{"formula": "rock-salt NaCl", "sg": "Fm-3m", "case": "(001) surface, 11.2 Å film", "xc": "r²SCAN", "remark": "doubtful", "minimum atomic pair distance r_min [Å]": 2.763}
{"formula": "rutile MoO2", "sg": "P42/mnm, no. 136", "case": "(001) face, film thickness 6.7 Å", "xc": "DFT-LDA", "remark": "doubtful", "minimum atomic pair distance r_min [Å]": 1.859}
{"formula": "intermetallic PdAu3", "sg": "C2/m, no. 12", "xc": "GGA-PBE", "minimum atomic pair distance r_min [Å]": 2.859}
{"formula": "ZnSnO3 (zinc tin oxide)", "sg": "C2/m, no. 12", "xc": "GGA-PBE", "minimum atomic pair distance r_min [Å]": 1.939}
{"formula": "PdNiGe2 (palladium nickel germanide)", "sg": "P21/m, no. 11", "xc": "GGA-PBEsol", "minimum atomic pair distance r_min [Å]": 2.327}
{"formula": "AgSe (silver selenide)", "sg": "C2/c, no. 15", "xc": "DFT-LDA", "minimum atomic pair distance r_min [Å]": 2.530}
{"formula": "Pt2GeSi", "sg": "P21/m", "xc": "GGA-PBEsol", "minimum atomic pair distance r_min [Å]": 2.406}
{"formula": "cubic SrCl2", "case": "(111) face, film thickness 16.0 Å", "xc": "GGA-PBEsol", "remark": "doubtful", "minimum atomic pair distance r_min [Å]": 2.974}
{"formula": "YAl3N4 (yttrium aluminum nitride)", "sg": "C2/m, no. 12", "xc": "GGA-PBE", "minimum atomic pair distance r_min [Å]": 1.981}
{"formula": "BaSnS2 (barium tin sulfide)", "sg": "P21/c, no. 14", "xc": "r²SCAN", "minimum atomic pair distance r_min [Å]": 2.534}
{"formula": "Si3C2Ge", "sg": "C2, no. 5", "xc": "GGA-PBEsol", "minimum atomic pair distance r_min [Å]": 1.902}
{"formula": "KY2AgO4 (potassium yttrium silver oxide)", "sg": "C2/m, no. 12", "xc": "GGA-PBEsol", "minimum atomic pair distance r_min [Å]": 2.247}
{"formula": "NiFe", "sg": "P2/m", "xc": "GGA-PBE", "minimum atomic pair distance r_min [Å]": 2.488}
{"formula": "ScAlN2 (scandium aluminum nitride)", "sg": "C2/m, no. 12", "xc": "GGA-PBEsol", "minimum atomic pair distance r_min [Å]": 2.056}
{"formula": "Ta4NbC5 (tantalum niobium carbide)", "sg": "C2/m, no. 12", "xc": "GGA-PBE", "minimum atomic pair distance r_min [Å]": 2.216}
{"formula": "TaNbP2 (tantalum niobium phosphide)", "sg": "Pc, no. 7", "xc": "GGA-PBEsol", "minimum atomic pair distance r_min [Å]": 2.512}
{"formula": "BaSbCl", "sg": "Cc, no. 9", "xc": "GGA-PBE", "minimum atomic pair distance r_min [Å]": 2.795}
{"formula": "Al5PAs3Sb", "sg": "Cm", "xc": "r²SCAN", "minimum atomic pair distance r_min [Å]": 2.385}
{"formula": "ScYO3", "sg": "C2/m", "xc": "GGA-PBEsol", "minimum atomic pair distance r_min [Å]": 1.984}
{"formula": "intermetallic Ag2CuSn", "sg": "P21/m, no. 11", "xc": "r²SCAN", "minimum atomic pair distance r_min [Å]": 2.701}
{"formula": "RbK5Cl6", "sg": "C2/m", "xc": "GGA-PBEsol", "minimum atomic pair distance r_min [Å]": 3.070}
{"formula": "Ta2Nb2Mo2C3 (tantalum niobium molybdenum carbide)", "sg": "C2/m, no. 12", "xc": "GGA-PBEsol", "minimum atomic pair distance r_min [Å]": 2.132}
{"formula": "LaKC2O6", "sg": "Cm, no. 8", "xc": "GGA-PBEsol", "minimum atomic pair distance r_min [Å]": 1.250}
{"formula": "Al3InP2Sb2", "sg": "Cm", "xc": "GGA-PBE", "minimum atomic pair distance r_min [Å]": 2.361}